DFT results

BiSbGeO<sub>5</sub> (Cm, No. 8) | r2SCAN+SOC | V/N: 15 Å³/atom
Zr5Li (P4/mmm) | r2SCAN | V/N: 22 Å³/atom
CaAgZn<sub>2</sub> intermetallic (R3m, No. 160) | WC | V/N: 20 Å³/atom
NbW (Cmmm), at 10 GPa | vdW-DF-cx | V/N: 16 Å³/atom